Simulation summary

## tetragonal AZTS (I-42m, #121), at 1.5 GPa
PET-OMAD-S (machine-learned potential) results
atomic volume: 22 Å³ per atom

## tetragonal Hf3Ru2Ni (I4/mmm, #139), I4/mmm order with 56% unlike pairs
PBEsol results
average DOS within approximately ±0.4 eV of the Fermi level: 0.598 states/eV per atom
relative energy vs. P4/mmm ordering: 7.430 meV atom⁻¹

## tetragonal CrFeNi6 (P4/mmm, #123)
LDA results
magnetic moment: 0.8 Bohr magnetons per atom

## tetragonal BaSrCa2P2O (I4mm, #107)
PBEsol results
elastic stiffness constant C13: 27.09 GPa
elastic stiffness constant C33: 97.89 GPa
elastic stiffness constant C44: 29.33 GPa
isotropic Poisson ratio (VRH): 0.226
polycrystalline longitudinal sound velocity: 5.330 km/s
S-wave velocity of the polycrystalline material: 3.171 km/s

## cubic AuRh7 (Fm-3m, #225), +1.2% uniaxial strain along [110]
r2SCAN results
atomic volume: 14 Å³ per atom

## trigonal CoNi2CuSn4 (P3m1, #156), +3.38% shear strain between [0001] and [11-20]
r2SCAN results
average DOS within approximately ±0.2 eV of the Fermi level: 0.553 states/eV per atom
strain energy: 4.500 meV atom⁻¹
shear stress τ: 2.466 GPa

## rhombohedral Sc2FeVO6 (R3, #146), -2.4% biaxial strain in the (0001) plane, other dimensions held
HSE06 results
remark: doubtful
calculated band gap E_g: 2.0 eV

## trigonal Sr3ZnTaNbO9 (P3m1, #156)
PBEsol results
atomic volume: 13 Å³ per atom

## cubic K2LaRuO6 (Fm-3m, #225)
WC results
atomic volume: 15 Å³ per atom

## monoclinic Sr2Mg2ZnAu3In4 (Cm, #8)
r2SCAN results
theoretical density: 7.671 g/cm³
mean NN distance: 2.885 Å
cell parameter a: 17.23 Å
unit cell dimension b: 4.690 Å
c: 8.130 Å
lattice angle β of the conventional cell: 118.0 °

## tetragonal RbCuWO4 (I-4, #82)
HSE06 results
atomic volume: 20 Å³ per atom

## NaCl-type zinc monoselenide, at 4 GPa
r2SCAN results
cell parameter a: 5.238 Å
theoretical density: 6.673 g/cm³
mean NN distance: 2.619 Å
minimum first-shell coordination distance d_min of Zn: 2.619 Å
distance from zinc to the furthest atom in its first coordination sphere: 2.619 Å
ΔV/V_0: -4.378 %
expt.: ZnSe (cubic, F-43m) at ambient pressure: density = 5.262 g/cm³ (single crystal, 298 K)

## cubic Sc3TiO (Pm-3m, #221), on the lattice of Sc3SnO
PBEsol results
magnetic moment: 0.4 Bohr magnetons per atom

## trigonal NaLiZnS2 (P3m1, #156)
PBEsol results
average electron effective mass: 0.20 m_0

## Hf2CBi (P63/mmc)
PBEsol results
lowest zone-centre optic mode frequency (negative when imaginary): 49.60 cm^-1

## CsICl6 (R-3), -4.5% biaxial strain in the (0001) plane
HSE06 results
absorption edge at α = 10 μm⁻¹: 3.345 eV
real part of the complex refractive index at 589 nm: 2.215
extinction coefficient at 589 nm: 0.000
real part of the complex refractive index at 193 nm: 0.536
extinction coefficient at 193 nm: 1.791

## tetragonal Cr2FeGaN (P4/mmm, #123), +2.4% biaxial strain in the (001) plane
LDA results
strain energy: 20.72 meV atom⁻¹
mean in-plane stress σ_∥ (positive = tensile): 12.64 GPa

## Pd3CuO (Pm-3m)
PBEsol+DMFT results
largest lasting magnetic moment of any d shell in the paramagnetic regime: 0.091 μ_B
maximum instantaneous local moment of a d shell: 0.804 μ_B
quasiparticle mass enhancement: 1.173

## orthorhombic MoCu3RuNi3 (Aem2, #39)
vdW-DF results
calculated band gap E_g: 0.0 eV

## Al3N2As (I-4m2), +1.5% biaxial strain in the (001) plane
HSE06 results
calculated E_g (direct): 1.092 eV

## tetragonal InScB2N4 (I-42m, #121)
LDA results
remark: doubtful
average electron effective mass: 0.64 m_0

## tetragonal scandium digermanate (P4_32_12, #96)
HSE06 results
calculated E_g (direct): 5.952 eV

## triclinic C7H8O2Se (P-1, #2)
HSE06+D3 results
theoretical density: 1.835 g/cm³
mean NN distance: 1.189 Å
cell parameter a: 7.790 Å
unit cell dimension b: 7.700 Å
c: 7.952 Å
Se-site bond length averaged over the 2 nearest neighbours: 1.853 Å

## CdAu5Zn2 (I4/mmm)
LDA (VWN) results
average DOS within approximately ±0.2 eV of the Fermi level: 0.310 states/eV per atom